With DD-PBE0, we obtain for F-doped amorphous In-Zn-O (one F_O, In:Zn = 1:5) (O site, originally CN = 4 with r(O–Zn) = 1.95, 1.96, 1.96, 2.01 Å) (remark: a learned potential made the glass; not checked against measurements; one site in one model) a Fermi level, counted upwards from the conduction band minimum, at which the ion takes two electrons and parts into a neutral O vacancy and a distant ion (charge +1) of 0.30 eV.
With RPBE, we obtain for Mn diffusion along the Σ13 (431)[-111] symmetric tilt grain boundary in fcc Cu (remark: the same calculation in r2SCAN missed its lab check; may depend on the cell's width) a migration barrier of the Mn interstitial or interstitialcy (along [-111]) of 1.49 eV and a migration barrier of the Mn interstitial or interstitialcy (along [2-57]) of 1.49 eV.
With r2SCAN+rVV10, we obtain for the reaction O-ZnCl* + H2O → O-Zn(OH)* + HCl (co-reactant's ligand exchange; following O-H* + ZnCl2 → O-ZnCl* + HCl; the grafted Zn is bonded to one O and one OH of the surface) on α-cristobalite SiO2(101) surface with 4.9 single silanol groups/nm² (calculated in a cell of 1.63 square nanometers) (remark: this method missed its lab check on barriers) an activation barrier (from the adsorbed state) of 1.46 eV, a transition-state energy (relative to the separated reactants) of 0.40 eV, a reverse barrier (from the adsorbed products) of 0.05 eV and an overall barrier (largest rise from any state to a later one, desorption included) of 1.88 eV.
With r2SCAN, we obtain for an O atom (bonded to 3 Al at 1.74 to 1.93 Å; 2.8 Å from the defect's centre; 3.1 Å into the amorphous Al2O3 from the electrode's outer plane) at H on O's site (1.0 Å outside the electrode's outer plane) in a stack of Mo(110)/a-Al2O3/Mo(110) stack with 6.2 extra O atoms per nm² (remark: one small model of the interface; the stack has a lower, rebuilt form) a Bader charge of O (ground state) of -1.72 e and a gain of electrons on the atom with a core hole (in the bands within about 1 eV of the Fermi level) of -0.01.
Calculations on a free-standing (111) film of 6 cation layers cut from polar orthorhombic (Pca21) Hf0.5Zr0.5O2 (polar axis c, Hf and Zr in alternate planes, 1×2 cell, with 2 × (OH⁻ added on the positive face and H⁺ added on the negative face), doped with 2 La for Hf and 1 O vacancy per 91 Å² cell, dopants in the outermost cation layer at the polarization's positive face) with r2SCAN on r2SCAN+rVV10 geometries (remark: not checked against measurements; includes a lasting rearrangement of the host; sensitive to the arrangement of H) yield a change on doping in the vacuum-level step (polarization's positive face minus polarization's negative face) of -0.44 eV.
With transition-state theory on r2SCAN+rVV10, we obtain for a Ta adatom on Pt(100) (remark: this method missed its lab check on barriers; the adatom is metastable, as it's lower once it enters or rearranges the surface; the prefactor is assumed, and may be tenfold off; only a scale, as the barrier is under 3 kT) a rate per path of exchange with a surface atom (400 °C) of 2e+11 s⁻¹.
With HSE06, we obtain for the complex formed by a hafnium-for-silicon substitution and a silicon-on-nitrogen antisite defect in β-Si3N4 (charge 0, spin 1/2, on the N site with 3 Si at a mean 1.74 Å, about C1 symmetry, nucleus: N with 4 Si at 1.80 to 2.03 Å, 2.03 Å from the atom with the most spin) a principal ¹⁴N hyperfine value (smallest in size) of -0.22 MHz, a principal ¹⁴N hyperfine value (middle in size) of 0.58 MHz, a principal ¹⁴N hyperfine value (largest in size) of 7.60 MHz and a core-polarization part of the isotropic ¹⁴N hyperfine coupling of -1.90 MHz.
Calculations on the band of the Al-O stretch of O bonded to two Al and Hf (mixed with the Al-O stretch of O bonded to three Al and Hf; one mode per cell) at the reacting site before the step HfCl3* → HfCl2* + Cl* (earlier: HfCl4 dissociates at its bond to Cl) on α-Al2O3(0001) surface without adsorbates (cell covering 1.4 square nanometres) with PBEsol (remark: not checked against measurements; other bonds also changed, which the equation doesn't show; less sure, as it couples to atoms that were held; rough, from few k-points) yield an infrared intensity (per cell, summed over both in-plane directions) of 600 km/mol.
Calculations on silver at an interstitial site in zinc-blende ZnTe with DD-RSH-CAM yield a distance from the Ag atom to its nearest neighbour, Zn (charge +1) of 2.76 Å.
With optB88-vdW//rev-vdW-DF2, we obtain for Mo(CH2CHCH2)Cp(CO)2 adsorbed on Mo(110) precovered with 11.4 O per nm² (1.75 nm² of surface per periodic cell) (remark: the same calculation in rev-vdW-DF2 missed its lab check on clean surfaces; the layer rearranges into a higher form than its reference, and a lower one may exist; the layer has a lower arrangement that the search missed) an adsorption energy (negative if bound) of -1.35 eV.
Calculations on an O atom (bonded to 1 In and 2 Ga; 2.71 Å from the defect) at an O vacancy holding one H (charge +1; as H on metal; the missing O was bonded to 1 In and 2 Ga; nearest metals Ga at 2.0 Å, In at 2.1 Å, Ga at 2.2 Å, Ga at 3.1 Å and In at 3.6 Å) in amorphous In-Ga-Zn oxide (In:Ga:Zn = 1:4:1) with LAK on r2SCAN geometries (remark: such values missed their lab check; a learned potential made the glass) yield a quadrupole coupling C_Q of ¹⁷O of 4.77 MHz.
Calculations on oxygen interstitial in an asymmetric Σ27 CSL boundary of fcc iridium, misorientation angle 35.4°, boundary planes (1 -4 1)/(-11 -4 5) (site at rank 40 of 123 in descending stability according to a machine-learned interatomic potential, solute atoms per area 1.06 nm⁻²) with LAK + Landauer transport (remark: the same calculation in r2SCAN missed its lab check on pure metals' clean boundaries; the solute changed the boundary's structure) yield a specific resistance added to the clean boundary's of 0.040 fΩ m², a specific resistance of 0.689 fΩ m², a mean electron reflection probability (incident from the (1 -4 1) grain) of 58.4 %, a mean electron reflection probability (incident from the (-11 -4 5) grain) of 57.6 % and a Landauer conductance per area of 0.8415 ×10¹⁵ S/m².
With r2SCAN+rVV10, we obtain for N2O on unpassivated GaAs(110) (coverage 0.74 per nm², reacted: split into N2 (unbound) and O (on Ga), 1 N-O bond opened) (remark: this method missed its lab check; other products may be lower) a reactive adsorption energy from the gas (negative if exothermic) of -2.31 eV.
Calculations on an O atom (bonded to 3 In and 1 Ga; 3.83 Å from the defect) at interstitial H (charge -1; as a hydroxyl; nearest metals Ga at 2.6 Å, In at 2.7 Å, In at 2.9 Å, In at 2.9 Å and Ga at 2.9 Å) in amorphous indium gallium oxide with an atomic In:Ga ratio of 1:1 with HSE06 on r2SCAN geometries (remark: such values missed their lab check; a learned potential made the glass; metals trap two of the electrons, and in HSE06 such forms are almost never as stable as charge +1) yield a quadrupole coupling C_Q of ¹⁷O of -1.50 MHz.
Calculations on a (100) superlattice of anatase TiO2 and ZrO2 (2 and 2 cation planes in turn, stress-free, space group P2/c, the ideal anatase cell's axes, single domain at 0 K and fixed strain) with r2SCAN+rVV10 with PBEsol's Born charges and ε∞ (remark: this method missed its lab check) yield a lowest principal static permittivity of 21.3, a middle principal static permittivity of 27.3 and a highest principal static permittivity of 61.3.
Calculations on Ba on Hf's site next to C on O's site in monoclinic HfO2 in P21/c (charge +1, spin 1/2, on the O site with 3 Hf at a mean 2.08 Å, about C1 symmetry, nucleus: Hf with 6 O at 2.07 to 2.22 Å and 1 C at 2.37 Å, 2.37 Å from the atom with the most spin) with DD-PBE0 on HSE06 geometries (remark: this charge is never the stable one; the isotropic part lacks core polarization) yield an isotropic ¹⁷⁷Hf hyperfine coupling a of -14.8 MHz and an axial ¹⁷⁷Hf hyperfine coupling b (A∥ = a + 2b) of 1.84 MHz.